Relaxed structures from a DFT study of Zn on Al's site at the Al core of the 30° Shockley partial in AlSb (F-43m)

They can include metastable forms and reference structures, such as a clean host or a free molecule. Learned potentials proposed many of the starting structures, and made any amorphous part.

The defect in the dipole's cell (Al287Sb288Zn, charge +1), relaxed in r2SCAN:
576
Lattice="23.3494 -21.4254 1.0394 22.1577 21.4254 -0.9375 0 0 17.4789" pbc="T T T"
Sb 13.613 10.245 -0.395
Al 16.153 11.13 -0.266
Al 31.295 11.136 -0.334
Sb 18.732 6.682 -0.209
Sb 26.311 6.669 -0.169
Al 21.261 7.563 -0.171
Al 28.822 7.562 -0.222
Sb 21.23 10.238 -0.193
Sb 28.789 10.231 -0.238
Al 23.754 11.123 -0.185
Sb 16.181 13.814 -0.247
Sb 23.755 13.798 -0.154
Al 18.72 14.699 -0.168
Al 26.273 14.689 -0.185
Sb 23.87 3.105 -0.078
Al 18.804 4.011 -0.133
Al 26.38 3.997 -0.097
Sb 18.787 17.377 -0.086
Sb 26.298 17.364 -0.107
Al 21.326 18.284 -0.054
Sb 14.122 -0.488 0.137
Al 24.009 0.434 0.054
Al 16.578 0.456 0.052
Al 14.144 -3.169 0.297
Al 29.255 -3.131 0.279
Sb 31.907 -7.574 0.434
Sb 34.459 -3.93 0.448
Al 11.685 -6.867 0.495
Al 34.439 -6.633 0.539
Sb 11.713 -4.237 0.503
Sb 9.137 -7.634 0.636
Al 6.643 -3.151 0.764
Al 37.019 -3.062 0.892
Sb 6.697 -0.458 0.921
Al 4.248 0.486 1.027
Sb 44.879 -0.459 1.137
Al 42.376 0.452 1.189
Sb 37.168 -0.391 1.297
Sb 4.611 3.141 1.31
Al 7.179 4.009 1.389
Sb 7.239 6.688 1.493
Al 37.574 4.085 1.596
Sb 37.62 6.746 1.645
Al 9.79 7.542 1.704
Sb 12.442 3.072 1.825
Sb 35.065 3.269 1.818
Al 32.573 7.645 1.825
Sb 32.564 10.299 1.838
Al 12.344 11.162 1.767
Sb 14.913 6.679 1.871
Sb 17.431 10.244 1.93
Sb 10.436 -0.67 1.992
Al 14.971 4.002 1.955
Al 30.15 4.013 2.034
Sb 22.528 6.672 2.024
Sb 30.089 6.687 1.957
Al 17.449 7.566 1.961
Al 25.047 7.557 2.016
Sb 25.013 10.23 1.997
Al 19.964 11.128 1.989
Al 27.529 11.117 1.956
Sb 19.979 13.806 2.018
Sb 27.52 13.787 1.984
Al 22.507 14.698 2.04
Sb 20.08 3.114 2.076
Sb 27.649 3.108 2.094
Al 22.601 3.999 2.095
Sb 22.56 17.374 2.123
Al 25.084 18.281 2.104
Sb 32.726 -0.458 2.188
Al 27.786 0.437 2.236
Al 22.92 -17.389 2.342
Sb 25.286 -0.462 2.25
Sb 17.739 -0.448 2.297
Al 12.822 0.446 2.253
Al 20.247 0.447 2.254
Sb 20.399 -18.296 2.374
Sb 22.992 -14.715 2.432
Al 25.521 -13.825 2.446
Sb 22.926 -4.017 2.383
Al 17.881 -3.12 2.406
Al 25.445 -3.132 2.396
Al 17.973 -13.799 2.495
Sb 17.977 -11.131 2.526
Sb 25.545 -11.148 2.481
Al 28.078 -10.266 2.532
Al 20.494 -10.246 2.479
Sb 20.47 -7.574 2.465
Sb 28.069 -7.588 2.507
Al 15.423 -6.701 2.547
Al 22.989 -6.689 2.452
Sb 15.38 -4.028 2.498
Sb 30.558 -4.02 2.5
Al 30.6 -6.698 2.591
Al 10.399 -3.283 2.614
Al 33.081 -3.088 2.557
Al 35.048 0.725 2.611
Sb 33.166 -11.187 2.695
Al 12.935 -10.278 2.673
Sb 12.922 -7.617 2.707
Sb 35.716 -7.565 2.751
Al 7.873 -6.757 2.835
Sb 7.885 -4.093 2.898
Al 38.264 -6.705 2.967
Sb 38.326 -4.023 3.044
Al 8.159 0.456 2.994
Al 40.887 -3.143 3.147
Sb 3.081 -0.462 3.218
Al 0.591 0.46 3.267
Sb 41.146 -0.472 3.361
Al 38.653 0.412 3.426
Sb 8.502 3.08 3.558
Sb 38.806 3.107 3.724
Al 36.368 7.62 3.849
Al 11.079 3.907 3.943
Sb 11.076 6.611 3.918
Al 33.868 4.189 4.016
Sb 33.831 6.826 4.002
Al 13.61 7.547 4.032
Sb 13.613 10.242 3.975
Al 31.303 11.152 4.042
Al 28.828 7.573 4.144
Sb 28.795 10.244 4.132
Al 16.153 11.128 4.103
Sb 16.178 13.812 4.123
Sb 16.258 3.112 4.182
Sb 31.429 3.112 4.202
Al 18.793 4.001 4.241
Sb 18.725 6.676 4.162
Sb 26.317 6.674 4.202
Al 21.255 7.562 4.2
Sb 21.23 10.238 4.177
Al 23.755 11.127 4.185
Sb 23.765 13.805 4.215
Al 18.717 14.694 4.206
Al 26.286 14.698 4.185
Sb 23.877 3.109 4.292
Al 26.386 4.001 4.271
Sb 18.778 17.372 4.292
Sb 26.339 17.378 4.261
Al 21.314 18.279 4.321
Sb 21.539 -0.453 4.434
Al 16.413 0.45 4.448
Al 24.041 0.44 4.429
Al 31.526 0.421 4.397
Sb 24.168 -18.289 4.519
Al 26.705 -17.385 4.541
Sb 29.029 -0.462 4.451
Al 19.15 -17.391 4.575
Sb 26.782 -14.71 4.634
Al 21.736 -13.818 4.624
Sb 24.259 -7.58 4.645
Sb 19.153 -4.016 4.588
Sb 26.729 -4.025 4.601
Al 21.663 -3.124 4.56
Al 29.253 -3.127 4.649
Sb 13.882 -0.468 4.562
Sb 19.217 -14.714 4.66
Al 29.322 -13.827 4.707
Sb 21.752 -11.142 4.661
Sb 29.36 -11.144 4.73
Al 24.277 -10.255 4.662
Al 16.722 -10.248 4.723
Sb 16.699 -7.581 4.716
Al 19.211 -6.688 4.652
Al 26.787 -6.699 4.677
Al 14.1 -3.137 4.671
Sb 14.216 -11.152 4.821
Sb 31.916 -7.563 4.798
Sb 34.484 -3.912 4.795
Al 31.9 -10.259 4.853
Al 11.625 -6.689 4.874
Al 34.45 -6.622 4.898
Sb 11.591 -3.994 4.888
Sb 9.128 -7.609 5.011
Al 6.708 -3.158 5.13
Al 37.071 -3.11 5.231
Sb 6.971 -0.474 5.234
Al 35.124 0.726 5.237
Al 4.44 0.454 5.364
Sb 44.84 -0.464 5.531
Sb 37.447 -0.476 5.641
Al 42.354 0.457 5.583
Sb 4.638 3.126 5.67
Al 7.196 4 5.739
Al 37.617 4.1 5.926
Sb 7.249 6.683 5.85
Sb 37.636 6.756 6.01
Sb 35.131 3.244 6.138
Al 9.796 7.543 6.065
Al 12.344 11.165 6.133
Sb 12.401 3.046 6.218
Sb 14.9 6.662 6.245
Al 32.576 7.641 6.206
Sb 32.566 10.296 6.216
Al 14.947 3.978 6.334
Sb 30.09 6.687 6.323
Al 17.439 7.556 6.331
Sb 17.427 10.236 6.3
Al 27.527 11.114 6.326
Sb 20.083 3.116 6.443
Al 30.152 4.013 6.364
Sb 22.528 6.674 6.392
Al 25.047 7.558 6.384
Sb 25.01 10.23 6.367
Al 19.961 11.124 6.359
Sb 19.98 13.802 6.388
Sb 27.514 13.783 6.36
Al 22.508 14.697 6.407
Sb 32.99 -0.385 6.538
Sb 27.652 3.109 6.464
Al 22.603 4.002 6.462
Sb 22.566 17.374 6.488
Al 25.09 18.287 6.463
Sb 17.763 -0.454 6.6
Sb 25.293 -0.459 6.641
Al 20.262 0.448 6.59
Al 27.796 0.439 6.625
Sb 20.396 -18.291 6.742
Al 22.919 -17.384 6.714
Sb 22.992 -14.709 6.801
Al 25.519 -13.813 6.817
Sb 25.55 -11.136 6.85
Sb 20.472 -7.57 6.841
Al 22.993 -6.686 6.826
Sb 15.381 -4.035 6.838
Sb 22.931 -4.013 6.76
Al 17.882 -3.125 6.76
Al 25.451 -3.13 6.769
Al 12.668 0.428 6.805
Al 17.988 -13.792 6.86
Sb 17.983 -11.124 6.9
Al 28.084 -10.253 6.904
Al 20.5 -10.241 6.852
Sb 28.084 -7.572 6.875
Al 15.428 -6.707 6.901
Sb 30.593 -3.993 6.858
Al 33.122 -3.046 6.902
Al 12.936 -10.284 7.003
Sb 12.925 -7.625 7
Al 30.619 -6.678 6.956
Sb 33.168 -11.185 7.061
Sb 35.714 -7.562 7.117
Al 7.866 -6.764 7.221
Al 10.373 -3.278 7.19
Al 38.266 -6.718 7.344
Sb 7.863 -4.105 7.308
Sb 38.325 -4.037 7.425
Al 40.884 -3.145 7.528
Sb 3.12 -0.453 7.52
Al 0.622 0.461 7.601
Al 8.001 0.484 7.55
Sb 10.37 -0.662 7.806
Sb 41.131 -0.47 7.771
Al 38.663 0.491 7.812
Sb 8.463 3.112 7.949
Sb 38.817 3.156 8.091
Al 36.372 7.635 8.211
Al 11.056 3.923 8.325
Al 33.865 4.097 8.328
Sb 11.066 6.622 8.291
Sb 13.612 10.245 8.343
Sb 33.859 6.757 8.357
Al 13.605 7.551 8.402
Al 31.294 11.139 8.414
Sb 16.278 3.113 8.548
Sb 18.73 6.684 8.532
Al 28.822 7.561 8.512
Sb 21.228 10.239 8.549
Sb 28.789 10.23 8.502
Al 16.154 11.125 8.475
Sb 16.183 13.808 8.497
Sb 31.407 3.141 8.566
Al 18.801 4.013 8.607
Al 26.383 4 8.637
Sb 26.31 6.671 8.572
Al 21.258 7.565 8.569
Al 23.752 11.125 8.555
Sb 23.753 13.8 8.588
Al 18.722 14.695 8.576
Al 26.271 14.69 8.557
Sb 26.297 17.365 8.635
Al 31.647 0.482 8.696
Sb 23.872 3.107 8.661
Sb 18.789 17.374 8.664
Al 21.33 18.282 8.692
Sb 21.499 -0.45 8.81
Sb 29.139 -0.451 8.798
Al 24.011 0.436 8.801
Al 16.574 0.457 8.791
Sb 24.175 -18.289 8.884
Al 26.714 -17.388 8.899
Al 21.651 -3.121 8.93
Sb 14.119 -0.488 8.876
Al 19.175 -17.379 8.951
Sb 19.224 -14.704 9.031
Sb 26.786 -14.712 8.995
Al 21.743 -13.812 8.996
Sb 21.76 -11.137 9.031
Al 24.284 -10.248 9.033
Sb 24.271 -7.572 9.015
Al 19.199 -6.683 9.023
Al 26.8 -6.689 9.046
Sb 19.137 -4.01 8.959
Sb 26.752 -4.012 8.969
Al 14.143 -3.169 9.037
Al 29.284 -3.123 9.012
Al 29.328 -13.838 9.07
Sb 29.36 -11.152 9.097
Al 16.713 -10.245 9.092
Sb 16.684 -7.575 9.088
Sb 14.195 -11.125 9.189
Al 31.899 -10.265 9.221
Sb 31.912 -7.568 9.168
Al 11.684 -6.866 9.235
Sb 11.712 -4.237 9.243
Sb 34.461 -3.926 9.163
Al 34.445 -6.637 9.271
Sb 9.136 -7.632 9.38
Al 6.642 -3.149 9.506
Al 37.035 -3.151 9.603
Sb 6.696 -0.457 9.665
Al 4.247 0.486 9.774
Sb 37.358 -0.473 9.949
Sb 44.896 -0.462 9.895
Al 42.4 0.455 9.958
Sb 4.609 3.142 10.051
Al 7.178 4.009 10.129
Sb 7.238 6.688 10.233
Al 37.645 4.109 10.313
Sb 37.632 6.763 10.377
Al 9.79 7.541 10.443
Al 35.106 0.723 10.474
Al 12.343 11.161 10.505
Sb 12.441 3.072 10.565
Sb 35.113 3.325 10.554
Sb 14.912 6.68 10.611
Al 32.588 7.618 10.558
Sb 32.571 10.277 10.576
Sb 10.436 -0.67 10.732
Al 14.969 4.003 10.695
Sb 30.093 6.687 10.691
Al 17.448 7.567 10.702
Sb 17.429 10.245 10.675
Sb 25.011 10.231 10.737
Al 19.962 11.129 10.731
Al 27.528 11.117 10.694
Sb 27.52 13.787 10.723
Sb 20.078 3.115 10.814
Sb 27.651 3.107 10.827
Al 22.598 4.001 10.832
Al 30.145 4.017 10.757
Sb 22.526 6.673 10.762
Al 25.045 7.559 10.754
Sb 19.977 13.806 10.764
Al 22.505 14.697 10.783
Al 25.083 18.281 10.848
Sb 22.559 17.373 10.87
Sb 25.32 -0.457 10.982
Sb 32.834 -0.451 11.001
Sb 17.735 -0.449 11.035
Al 12.821 0.446 10.992
Al 20.242 0.448 10.992
Al 27.832 0.437 10.961
Sb 20.406 -18.291 11.119
Al 22.929 -17.386 11.086
Sb 22.935 -4.012 11.121
Al 17.88 -3.121 11.145
Al 25.457 -3.128 11.132
Sb 22.996 -14.71 11.172
Al 17.99 -13.792 11.231
Al 25.525 -13.82 11.186
Sb 25.551 -11.142 11.22
Al 20.5 -10.241 11.218
Sb 20.475 -7.57 11.203
Sb 28.08 -7.578 11.246
Al 22.995 -6.685 11.19
Sb 15.379 -4.03 11.236
Sb 30.584 -4.005 11.239
Sb 17.982 -11.125 11.265
Al 28.084 -10.259 11.272
Al 15.422 -6.704 11.285
Al 30.616 -6.691 11.331
Al 33.131 -3.123 11.314
Sb 33.165 -11.187 11.433
Al 12.936 -10.283 11.409
Sb 12.922 -7.622 11.445
Al 10.399 -3.283 11.354
Sb 35.711 -7.565 11.492
Al 7.872 -6.755 11.577
Sb 7.885 -4.092 11.639
Al 38.262 -6.716 11.711
Al 8.161 0.457 11.735
Sb 38.315 -4.033 11.797
Al 40.874 -3.144 11.89
Sb 3.079 -0.462 11.968
Al 0.588 0.459 12.027
Sb 41.094 -0.463 12.104
Al 38.614 0.485 12.2
Sb 8.502 3.081 12.298
Sb 38.805 3.155 12.485
Al 36.375 7.612 12.593
Al 11.08 3.908 12.683
Sb 11.075 6.612 12.658
Sb 33.846 6.779 12.733
Sb 13.611 10.244 12.715
Al 33.836 4.132 12.795
Al 13.61 7.548 12.772
Al 16.15 11.134 12.847
Al 31.307 11.143 12.776
Sb 16.258 3.112 12.921
Sb 31.391 3.129 12.949
Sb 18.725 6.675 12.902
Sb 26.317 6.674 12.937
Al 21.254 7.561 12.94
Al 28.828 7.572 12.881
Sb 21.23 10.237 12.918
Sb 28.796 10.242 12.868
Al 23.755 11.126 12.925
Sb 16.171 13.819 12.873
Al 18.711 14.7 12.948
Al 26.287 14.697 12.925
Sb 23.876 3.108 13.025
Al 18.793 4.001 12.98
Al 26.384 4.002 13.005
Sb 23.766 13.803 12.956
Sb 18.765 17.38 13.038
Sb 26.341 17.376 13.002
Al 21.304 18.281 13.063
Sb 21.54 -0.454 13.164
Sb 29.074 -0.464 13.179
Al 16.411 0.449 13.187
Al 24.043 0.439 13.15
Al 31.564 0.467 13.197
Sb 24.167 -18.29 13.265
Al 19.165 -17.382 13.323
Al 26.704 -17.386 13.284
Sb 19.153 -4.018 13.325
Sb 26.738 -4.021 13.339
Al 21.663 -3.124 13.296
Sb 13.882 -0.469 13.301
Sb 19.219 -14.706 13.404
Sb 26.78 -14.711 13.375
Al 21.739 -13.814 13.365
Al 29.32 -13.829 13.447
Sb 21.754 -11.138 13.401
Al 24.279 -10.252 13.401
Sb 24.262 -7.577 13.384
Al 19.211 -6.689 13.39
Al 26.792 -6.697 13.417
Al 14.1 -3.139 13.411
Al 29.267 -3.133 13.393
Sb 29.357 -11.147 13.47
Al 16.721 -10.252 13.462
Sb 16.698 -7.584 13.454
Sb 31.91 -7.57 13.543
Sb 14.213 -11.159 13.558
Al 31.897 -10.265 13.593
Al 11.626 -6.693 13.612
Al 34.444 -6.641 13.649
Sb 11.592 -3.997 13.626
Sb 34.473 -3.935 13.567
Sb 9.13 -7.616 13.747
Al 6.709 -3.157 13.87
Al 37.049 -3.105 13.979
Sb 6.974 -0.474 13.975
Al 4.445 0.454 14.106
Sb 44.799 -0.46 14.275
Sb 37.297 -0.45 14.31
Al 42.299 0.454 14.344
Sb 4.64 3.126 14.41
Al 7.197 4 14.479
Sb 7.249 6.682 14.59
Al 37.597 4.119 14.705
Sb 37.633 6.771 14.763
Al 9.796 7.542 14.805
Zn 35.077 0.72 14.877
Sb 35.108 3.283 14.93
Al 32.584 7.622 14.944
Sb 32.568 10.281 14.946
Al 12.343 11.163 14.876
Sb 12.402 3.046 14.958
Sb 14.9 6.662 14.985
Sb 17.427 10.237 15.04
Al 14.948 3.978 15.074
Al 30.129 4.024 15.132
Sb 22.529 6.672 15.13
Sb 30.087 6.694 15.061
Al 17.439 7.557 15.071
Al 25.048 7.556 15.122
Sb 25.012 10.228 15.105
Al 19.961 11.125 15.098
Al 27.528 11.111 15.065
Sb 19.979 13.803 15.125
Sb 27.515 13.781 15.098
Al 22.508 14.697 15.146
Sb 20.085 3.114 15.181
Sb 27.637 3.106 15.198
Al 22.604 4 15.2
Sb 22.565 17.374 15.224
Al 25.089 18.286 15.2
Sb 17.764 -0.455 15.337
Al 20.264 0.446 15.324
Al 27.781 0.434 15.341
Sb 25.281 -0.463 15.361
Sb 32.853 -0.45 15.378
Sb 20.384 -18.296 15.494
Al 22.911 -17.388 15.459
Sb 22.985 -14.713 15.544
Sb 22.928 -4.016 15.496
Al 17.882 -3.126 15.498
Al 25.448 -3.132 15.505
Al 12.67 0.428 15.545
Al 17.987 -13.788 15.606
Al 25.513 -13.819 15.558
Sb 17.982 -11.121 15.642
Sb 25.543 -11.143 15.59
Al 28.077 -10.264 15.645
Al 20.499 -10.241 15.592
Sb 20.471 -7.57 15.58
Sb 28.071 -7.586 15.617
Al 15.427 -6.709 15.64
Al 22.991 -6.688 15.564
Sb 15.381 -4.037 15.577
Sb 30.568 -4.021 15.612
Al 12.935 -10.289 15.743
Sb 12.925 -7.629 15.738
Al 30.604 -6.699 15.703
Al 33.095 -3.096 15.683
Sb 33.167 -11.187 15.802
Sb 35.71 -7.565 15.867
Al 10.375 -3.279 15.929
Al 7.868 -6.767 15.956
Sb 7.865 -4.107 16.045
Al 38.253 -6.694 16.091
Sb 38.297 -4.008 16.187
Al 40.858 -3.132 16.27
Sb 3.115 -0.454 16.254
Al 0.614 0.459 16.332
Al 8.005 0.485 16.289
Sb 10.373 -0.663 16.545
Sb 41.013 -0.451 16.514
Al 38.496 0.473 16.588
Sb 8.466 3.112 16.689
Sb 38.781 3.142 16.855
Sb 11.067 6.622 17.031
Al 36.359 7.635 16.968
Al 11.058 3.924 17.064
Al 33.841 4.113 17.122
Sb 33.841 6.771 17.116
Al 13.606 7.55 17.142
Sb 16.28 3.112 17.288
Sb 31.383 3.137 17.311
Sb 21.497 -0.452 17.545
Sb 29.037 -0.464 17.541
Al 31.517 0.468 17.472
Sb 24.174 -18.291 17.623
Al 26.712 -17.39 17.638
Al 19.142 -17.391 17.697
Sb 26.784 -14.715 17.735
Al 21.732 -13.82 17.738
Sb 19.135 -4.011 17.698
Sb 26.73 -4.025 17.71
Al 21.649 -3.123 17.668
Sb 19.212 -14.714 17.776
Al 29.326 -13.841 17.81
Sb 29.358 -11.156 17.838
Sb 21.752 -11.144 17.771
Al 24.276 -10.257 17.774
Al 16.71 -10.245 17.835
Sb 16.682 -7.575 17.828
Sb 24.26 -7.582 17.755
Al 19.198 -6.684 17.763
Al 26.787 -6.7 17.787
Sb 14.192 -11.124 17.933
Al 31.897 -10.268 17.963
